## CuRh2La2 in Immm
r2SCAN results
electrons per atom (filled shells, Cu 3d): 9.7
band centre from the Fermi level (filled shells, Cu 3d): -2.92 eV

## EuAmZrVO6 in Cm
r²SCAN+U results
electrons per atom (filled shells, O 2p): 4.9
band centre from the Fermi level (filled shells, O 2p): -4.72 eV

## AsN2H6 in P-1
r²SCAN + spin-orbit coupling results
valence spin splitting: 0.00 meV
valence spin splitting coefficient α: 0.00 eV Å
conduction spin splitting: 0.00 meV
conduction spin splitting coefficient α: 0.00 eV Å

## C4H16B10 in C2/c
r²SCAN+rVV10 results
density: 1.14 g/cm³

## USrBa2O6 in P2_1/c
r2SCAN results
distance to the next valence band: 0.00 eV

## IrFeZr2 in Fm-3m
r2SCAN results
colour CIELAB (L*): 77
colour CIELAB (a*): -3
colour CIELAB (b*): 0.00
colour CIELAB (C*): 3

## C5H8LiNO4 in P212121
r²SCAN+rVV10 results
energy above hull: 94 meV/atom
cohesive energy: 4.68 eV/atom
density: 1.60 g/cm³

## Au5Cr in Amm2
r2SCAN results
plasma frequency: 5.13 eV
rms Fermi velocity: 7.81 ×10⁵ m/s
resistivity times mean free path: 15.4 ×10⁻¹⁶ Ω m²
lowest plasma frequency: 4.72 eV
highest plasma frequency: 5.61 eV
resistivity times mean free path along best axis: 13.9 ×10⁻¹⁶ Ω m²